DFT results

DFT-PBEsol run on a-Ti72Si18O10, prepared by the melt-quenching technique (remark: a learned potential made the glass) finished: mass-to-volume ratio m/V = 4.62 g/cc
r²SCAN+rVV10 run on Tm-doped monoclinic ZrO2 (P21/c) with Tm on 6.25% of cation sites and charge-compensating vacancies on 1.56% of O sites, zero pressure, one Zr30Tm2O63 SQS finished: crystallographic density = 5.999 g/cc, effective phonon frequency of the polar modes = 345 cm⁻¹
r²SCAN+rVV10 run on AlN (wurtzite, overall cation-site occupancy: Mg 25%, Hf 25%, dopants in full columns along c), fully relaxed Al24Mg12Hf12N48 supercell finished: crystallographic density = 5.484 g/cc, effective polar-mode frequency perpendicular to the c-axis = 604 cm⁻¹, c-axis effective polar phonon wavenumber = 404 cm⁻¹
rev-vdW-DF2 run on CdBr2 crystal, layered structure, space group R-3m, 1 formula unit per primitive cell (remark: the volume may be wrong, to judge by measurements) finished: dens. = 5.129 g/cc, lattice constant a = 4.021 Å, lattice constant c = 18.880 Å, wavenumber of the lowest-lying optical phonon at the Brillouin zone center = 73 cm⁻¹
DFT-PBEsol run on orthorhombic nickel monosilicide (Pnma, no. 62), S randomly substituted for Si, 12.0 defects per 100 lattice sites, i.e. 24% of the Si sublattice finished: volumetric mass density = 6.03 g/cc, (V − V_perfect)/V_perfect at equal number of lattice sites (uncertainty ≥ 0.5 pp) = 2.1 %
DFT-PBEsol run on Al (Fm-3m), randomly placed As atoms on Al sites, 12.0 per 100 lattice sites finished: volumetric mass density = 3.28 g/cc, (V − V_perfect)/V_perfect at equal number of lattice sites (uncertainty ≥ 0.5 pp) = 2.4 %
DFT-PBEsol run on hexagonal elemental ruthenium (P63/mmc, no. 194), Cl randomly substituted for Ru, 3.1 defects per 100 lattice sites finished: volumetric mass density = 12.3 g/cc, (V − V_perfect)/V_perfect at equal number of lattice sites (uncertainty ≥ 0.5 pp) = 0.8 %
rev-vdW-DF2 run on solid Er(C5H4SiMe3)3 (C5H4SiMe3 has SMILES C[Si](C)(C)c1cc[cH-]c1), molecular crystal, space group Pbca, 8 formula units per primitive cell, an ordered model of a disordered crystal finished: dens. = 1.504 g/cc, smallest lattice constant = 8.116 angstrom, second-shortest cell length = 22.024 angstrom, largest of the lattice parameters a, b and c = 28.611 angstrom
r²SCAN+rVV10 run on tetragonal (P42/nmc) HfO2 with Gd on 12.5% of the cation sites and compensating vacancies on 3.12% of the O sites, clamped to the polar phase's (111) plane at 0% biaxial strain, in its own lowest orientation, one quasi-random Hf28Gd4O62 cell (remark: the tetragonal cell is distorted, and is tetragonal only on average) finished: crystallographic density = 10.194 g/cc, effective phonon frequency of the polar modes = 220 cm⁻¹
DFT-PBEsol run on Mo (Im-3m), randomly placed Ar atoms on Mo sites, 3.0 per 100 lattice sites finished: volumetric mass density = 10.2 g/cc, (V − V_perfect)/V_perfect at equal number of lattice sites (uncertainty ≥ 0.5 pp) = 0.5 %
rev-vdW-DF2 run on solid Cr(C13H15)2 (C13H15 has SMILES CC(C)(C)[c-]1ccc2ccccc21), molecular crystal, space group P21/c, 2 formula units per primitive cell finished: dens. = 1.277 g/cc, unique-axis length = 11.014 angstrom, wavenumber of the lowest-lying optical phonon at the Brillouin zone center = 31 cm⁻¹
r²SCAN+rVV10 run on polar orthorhombic ZrO2 doped with 3.12% Sr (cation-site basis) with both compensating (1.56%) and uncompensated (3.12%) vacancies on the O sites, zero pressure, one Zr31SrO61 SQS finished: crystallographic density = 5.934 g/cc, effective phonon frequency of the polar modes = 299 cm⁻¹